At the r2SCAN, of the electrons alone, at long wavelengths level, TlNbWO6 in R3m, No. 160 shows a refractive index of 2.390 and a birefringence of 0.159. At the r2SCAN+rVV10, for the best-conducting or the mean polarisation level, Ta4O5 in Cmmm, No. 65 shows an energy of the lowest plasmon for the best-conducting or the mean polarisation of 7.79 eV. According to rev-vdW-DF2, Ga2HTe2Cl in Cm, No. 8 has a volume of 27 Å³ per atom. At the r²SCAN level, ThZrF8 in P-4, No. 81 shows a formation energy of -4.2 eV per atom. According to r²SCAN, Pd15P2 in R-3, No. 148 has a share of sunlight that a flat surface absorbs of 37 %, a plasmonic quality −ε1/ε2 at 633 nm of 0.40, a reflectance at 633 nm of 65 %, a transmittance of daylight through a film 10 nm thick of 23 %, a contrast of the reflectance between polarisations at 633 nm of 2 points and a ratio of the second-greatest to the greatest of the three principal plasma energies of 1. At the r²SCAN level, ZrSn2O6 in P-31m, No. 162 shows a volume of 12 Å³ per atom. At the rev-vdW-DF2 level, Sb2PoTe2 in P-3m1, No. 164 shows a formation energy of -0.1 eV per atom. According to r2SCAN+rVV10, Pb4As3 in R-3m, No. 166 has a net magnetic moment of 0.0 μB per atom. At the r²SCAN level, Os2TiGe in Fm-3m, No. 225 shows a volume of 14 Å³ per atom. According to r2SCAN+rVV10, RbKAu4 in Cmcm has a width of the hyperbolic range of photon energy of 1.18 eV, a chroma C* of 12, a lightness L* of 73, a redness a* of -3, a yellowness b* of 11 and a least plasma energy over polarisations of 2.29 eV. According to r2SCAN+rVV10, CsCaICl2 in Cmcm, No. 63 has a ratio of the heavier carrier's mean mass to the lighter one's of 1.35. According to r²SCAN, TaSeS in P63/mmc, No. 194 has a net magnetic moment of 0.0 μB per atom.